## abstraction HfI₄(g) + CH₃(g) → HfI₃(g) + CH₃I(g)
ωB97X-D3(BJ) results
transition-state entropy at 298 K and 1 bar (relative to the separated reactants, doublet path): -112.4 J/(mol K)
zero-point contribution to the transition-state enthalpy (relative to the separated reactants, doublet path): 13.1 kJ/mol

## silyl-transfer reaction RhCl(PF₃)₂ + Si₂H₆ → Rh(SiH₃)(PF₃)₂ + SiH₃Cl in the gas phase
ωB97X-D3(BJ) results
molar entropy of the transition structure for elementary step 2 of 2 on the singlet PES relative to the separated reactants (298 K, 1 bar): -176.9 J/(mol K)
ΔZPE‡ relative to separated reactants (singlet path, step 2 of 2): 5.3 kJ/mol

## gas-phase reaction WCl5 + Si(NH2)4 → W(NHSi(NH2)3)Cl4 + HCl, second reactant: a molecular model of an amino group; surface modeled: silicon nitride
ωB97X-D3(BJ) (ωB97X-V for some structures) results
remark: another of the model's groups binds in the highest saddle, which may lie too low
transition-state entropy at 298 K and 1 bar (relative to the separated reactants, doublet path, step 1 of 2): -188.2 J/(mol K)
zero-point contribution to the transition-state enthalpy (relative to the separated reactants, doublet path, step 1 of 2): 9.1 kJ/mol

## bimolecular gas-phase exchange MoF₆ + AlI₃ → MoF₅I + AlFI₂
ωB97X-D3(BJ) (ωB97X-V for some structures) results
molar entropy of the transition structure for elementary step 2 of 2 on the singlet PES relative to the separated reactants (298 K, 1 bar): -152.6 J/(mol K)
ΔZPE‡ relative to separated reactants (singlet path, step 2 of 2): 1.6 kJ/mol